tetragonal CaHF (space group P4222, no. 93) by DSH -> onset of the high-absorption region (α ≥ 10/μm) 6.502 eV, R at 589 nm 5.031 %, index of refraction n for 589 nm light 1.578, imaginary part of the refractive index at 589 nm 0.000, index of refraction n for 193 nm light 1.967, imaginary part of the refractive index at 193 nm 0.111
MgPb3S3Se (space group R3m), +4.5% biaxial strain in the (0001) plane, other dimensions held by HSE06 -> onset of the high-absorption region (α ≥ 10/μm) 2.477 eV, R at 589 nm 36.03 %, index of refraction n for 589 nm light 4.000, imaginary part of the refractive index at 589 nm 0.124, index of refraction n for 193 nm light 0.998, imaginary part of the refractive index at 193 nm 1.542
MgLiCuSiSTe3 (space group P1) by GW (G0W0 from r²SCAN) -> onset of the high-absorption region (α ≥ 10/μm) 2.781 eV, R at 589 nm 23.04 %, index of refraction n for 589 nm light 2.846, imaginary part of the refractive index at 589 nm 0.004, index of refraction n for 193 nm light 2.320, imaginary part of the refractive index at 193 nm 1.869
BaPb2Te3 (space group P-3m1), +0.5% biaxial strain in the (0001) plane by HSE06 -> onset of the high-absorption region (α ≥ 10/μm) 2.384 eV, R at 589 nm 37.74 %, index of refraction n for 589 nm light 4.184, imaginary part of the refractive index at 589 nm 0.089, index of refraction n for 193 nm light 0.908, imaginary part of the refractive index at 193 nm 1.368
Sr2Si3O8 (space group C2/m) by HSE06 -> onset of the high-absorption region (α ≥ 10/μm) 7.322 eV, R at 589 nm 7.148 %, index of refraction n for 589 nm light 1.730, imaginary part of the refractive index at 589 nm 0.000, index of refraction n for 193 nm light 1.961, imaginary part of the refractive index at 193 nm 0.051
tetragonal ordered AlP0.4As0.6 (space group I-4m2, no. 119), at 2 GPa by r2SCAN -> onset of the high-absorption region (α ≥ 10/μm) 3.695 eV, R at 589 nm 25.85 %, index of refraction n for 589 nm light 3.068, imaginary part of the refractive index at 589 nm 0.001, index of refraction n for 193 nm light 1.538, imaginary part of the refractive index at 193 nm 3.019
tetragonal Ga5H9 (gallium hydride) (space group I4mm, no. 107), at 2 GPa by HSE06+D3 -> onset of the high-absorption region (α ≥ 10/μm) 3.529 eV, R at 589 nm 15.29 %, index of refraction n for 589 nm light 2.284, imaginary part of the refractive index at 589 nm 0.000, index of refraction n for 193 nm light 1.825, imaginary part of the refractive index at 193 nm 1.398
monoclinic AgLi2AsSeS3 (space group Cm, no. 8) by mBEEF -> onset of the high-absorption region (α ≥ 10/μm) 2.003 eV, R at 589 nm 29.03 %, index of refraction n for 589 nm light 3.123, imaginary part of the refractive index at 589 nm 0.775, index of refraction n for 193 nm light 2.480, imaginary part of the refractive index at 193 nm 0.931
tetragonal BiFeO3 (bismuth iron oxide) (space group P4mm, no. 99) by r²SCAN0 -> onset of the high-absorption region (α ≥ 10/μm) 5.424 eV, R at 589 nm 14.80 %, index of refraction n for 589 nm light 2.250, imaginary part of the refractive index at 589 nm 0.000, index of refraction n for 193 nm light 2.677, imaginary part of the refractive index at 193 nm 0.793; vs observed: BiFeO3 (R3c): refractive index = 2.6 (film, at 635 nm, approximate, on quartz, grown at 700 °C, transmission)
orthorhombic Sn2MgO3 (tin magnesium oxide) (space group Pmn21, no. 31) by HSE06 -> onset of the high-absorption region (α ≥ 10/μm) 2.371 eV, R at 589 nm 22.25 %, index of refraction n for 589 nm light 2.785, imaginary part of the refractive index at 589 nm 0.043, index of refraction n for 193 nm light 1.699, imaginary part of the refractive index at 193 nm 0.880
orthorhombic Cu3AsS4 (space group Fmm2, no. 42) by r2SCAN -> onset of the high-absorption region (α ≥ 10/μm) 0.808 eV, R at 589 nm 29.68 %, index of refraction n for 589 nm light 3.103, imaginary part of the refractive index at 589 nm 0.904, index of refraction n for 193 nm light 2.428, imaginary part of the refractive index at 193 nm 1.282; vs observed: Cu3AsS4 (enargite, Pmn21): refractive index = 3.089 (middle principal value)
orthorhombic LuCuO3 (lutetium copper oxide) (space group Pbcm, no. 57), +0.75% shear strain between [010] and [001] by r2SCAN -> onset of the high-absorption region (α ≥ 10/μm) 1.545 eV, R at 589 nm 36.65 %, index of refraction n for 589 nm light 2.712, imaginary part of the refractive index at 589 nm 1.829, index of refraction n for 193 nm light 1.949, imaginary part of the refractive index at 193 nm 0.454
tetragonal Pb3MgS2SeTe (space group I4mm, no. 107), -0.8% uniaxial strain along [110] by HSE06 -> onset of the high-absorption region (α ≥ 10/μm) 2.051 eV, R at 589 nm 41.07 %, index of refraction n for 589 nm light 4.485, imaginary part of the refractive index at 589 nm 0.600, index of refraction n for 193 nm light 1.386, imaginary part of the refractive index at 193 nm 1.943
hexagonal Sb2O3 (space group P63mc, no. 186), at 12 GPa by PBEsol -> onset of the high-absorption region (α ≥ 10/μm) 2.190 eV, R at 589 nm 32.16 %, index of refraction n for 589 nm light 3.566, imaginary part of the refractive index at 589 nm 0.421, index of refraction n for 193 nm light 1.984, imaginary part of the refractive index at 193 nm 2.255; vs observed: Sb2O3 (senarmontite, Fd-3m) at ambient pressure: refractive index = 2.073 (red light)
Cs2TlPO4 (space group Imm2) by QSGW -> onset of the high-absorption region (α ≥ 10/μm) 6.981 eV, R at 589 nm 6.312 %, index of refraction n for 589 nm light 1.671, imaginary part of the refractive index at 589 nm 0.000, index of refraction n for 193 nm light 1.953, imaginary part of the refractive index at 193 nm 0.000
Mg2ZnSnO4 (space group C2/m) by r2SCAN -> onset of the high-absorption region (α ≥ 10/μm) 1.417 eV, index of refraction n for 589 nm light 2.093, imaginary part of the refractive index at 589 nm 0.179, index of refraction n for 193 nm light 1.885, imaginary part of the refractive index at 193 nm 1.141
trigonal ZnMn3SeTe3 (space group P3m1, no. 156), on the lattice of Cd3ZnSeTe3 by PBEsol -> onset of the high-absorption region (α ≥ 10/μm) 2.236 eV, R at 589 nm 30.03 %, index of refraction n for 589 nm light 3.386, imaginary part of the refractive index at 589 nm 0.344, index of refraction n for 193 nm light 1.559, imaginary part of the refractive index at 193 nm 2.006
trigonal K6OSe2 (space group P-3m1, no. 164), +1.5% shear strain between [1-100] and [0001] by r2SCAN -> onset of the high-absorption region (α ≥ 10/μm) 3.237 eV, R at 589 nm 12.37 %, index of refraction n for 589 nm light 2.085, imaginary part of the refractive index at 589 nm 0.011, index of refraction n for 193 nm light 1.371, imaginary part of the refractive index at 193 nm 1.523
Al6NP4As (space group P3m1), at 2 GPa by PBEsol -> onset of the high-absorption region (α ≥ 10/μm) 3.237 eV, R at 589 nm 28.61 %, index of refraction n for 589 nm light 3.293, imaginary part of the refractive index at 589 nm 0.141, index of refraction n for 193 nm light 1.548, imaginary part of the refractive index at 193 nm 2.736
orthorhombic Cd3MgSe2Te2 (space group Cmm2, no. 35) by r2SCAN -> onset of the high-absorption region (α ≥ 10/μm) 2.804 eV, index of refraction n for 589 nm light 2.625, imaginary part of the refractive index at 193 nm 1.796
rhombohedral Sr8SnPbO12 (strontium tin lead oxide) (space group R-3, no. 148) by HSE06 -> onset of the high-absorption region (α ≥ 10/μm) 4.476 eV, R at 589 nm 10.06 %, index of refraction n for 589 nm light 1.929, imaginary part of the refractive index at 589 nm 0.000, index of refraction n for 193 nm light 2.356, imaginary part of the refractive index at 193 nm 0.450
tetragonal CuSrSeF (space group P4/nmm, no. 129), +1.5% biaxial strain in the (001) plane by HSE06 -> onset of the high-absorption region (α ≥ 10/μm) 3.477 eV, R at 589 nm 17.35 %, index of refraction n for 589 nm light 2.428, imaginary part of the refractive index at 589 nm 0.000, index of refraction n for 193 nm light 2.086, imaginary part of the refractive index at 193 nm 1.169
cubic Ca2AlTaO6 (calcium aluminum tantalum oxide) (space group Fm-3m, no. 225) by HLE17 -> onset of the high-absorption region (α ≥ 10/μm) 4.638 eV, R at 589 nm 12.66 %, index of refraction n for 589 nm light 2.105, imaginary part of the refractive index at 589 nm 0.000, index of refraction n for 193 nm light 1.918, imaginary part of the refractive index at 193 nm 0.784
trigonal Zn3Cd3Se5Te (space group P3m1, no. 156) by PBEsol -> onset of the high-absorption region (α ≥ 10/μm) 2.533 eV, R at 589 nm 25.84 %, index of refraction n for 589 nm light 3.039, imaginary part of the refractive index at 589 nm 0.281, index of refraction n for 193 nm light 1.958, imaginary part of the refractive index at 193 nm 2.210
tetragonal BiTaO4 (bismuth tantalum oxide) (space group I41/amd, no. 141) by PBEsol -> onset of the high-absorption region (α ≥ 10/μm) 4.066 eV, R at 589 nm 17.27 %, index of refraction n for 589 nm light 2.422, imaginary part of the refractive index at 589 nm 0.000, index of refraction n for 193 nm light 2.655, imaginary part of the refractive index at 193 nm 1.827
stannite ZnCu2SiS4 (space group I-42m, no. 121), +1.6% biaxial strain in the (110) plane, other dimensions held by r2SCAN -> onset of the high-absorption region (α ≥ 10/μm) 2.910 eV, R at 589 nm 23.75 %, index of refraction n for 589 nm light 2.898, imaginary part of the refractive index at 589 nm 0.094, index of refraction n for 193 nm light 2.501, imaginary part of the refractive index at 193 nm 1.454
C4Te6 (space group P21/c) by rVV10 -> onset of the high-absorption region (α ≥ 10/μm) 1.014 eV, R at 589 nm 37.02 %, index of refraction n for 589 nm light 3.045, imaginary part of the refractive index at 589 nm 1.725, index of refraction n for 193 nm light 1.736, imaginary part of the refractive index at 193 nm 1.857
hexagonal LiO, +1.5% uniaxial strain along [1-100], other dimensions held by HSE06 -> onset of the high-absorption region (α ≥ 10/μm) 6.979 eV, R at 589 nm 5.516 %, index of refraction n for 589 nm light 1.614, imaginary part of the refractive index at 589 nm 0.000, index of refraction n for 193 nm light 1.781, imaginary part of the refractive index at 193 nm 0.106
orthorhombic Sn2Al2AgLiSe8 (space group Imm2, no. 44), +1% uniaxial strain along [001] by HSE12s -> onset of the high-absorption region (α ≥ 10/μm) 2.812 eV, R at 589 nm 24.18 %, index of refraction n for 589 nm light 2.877, imaginary part of the refractive index at 589 nm 0.384, index of refraction n for 193 nm light 2.277, imaginary part of the refractive index at 193 nm 2.391
triclinic Zn5HgSe6 (zinc mercury selenide) (space group P1, no. 1) by r2SCAN -> onset of the high-absorption region (α ≥ 10/μm) 2.464 eV, R at 589 nm 30.51 %, index of refraction n for 589 nm light 3.451, imaginary part of the refractive index at 589 nm 0.227, index of refraction n for 193 nm light 1.839, imaginary part of the refractive index at 193 nm 2.209
monoclinic TiSeS4 (space group P2/m, no. 10) by TASK -> onset of the high-absorption region (α ≥ 10/μm) 1.289 eV, R at 589 nm 41.89 %, index of refraction n for 589 nm light 2.578, imaginary part of the refractive index at 589 nm 2.223, index of refraction n for 193 nm light 1.107, imaginary part of the refractive index at 193 nm 2.299
scheelite HfGeO4, +1.2% biaxial strain in the (110) plane by HSE06 -> onset of the high-absorption region (α ≥ 10/μm) 6.461 eV, R at 589 nm 11.04 %, index of refraction n for 589 nm light 1.995, imaginary part of the refractive index at 589 nm 0.000, index of refraction n for 193 nm light 2.594, imaginary part of the refractive index at 193 nm 0.119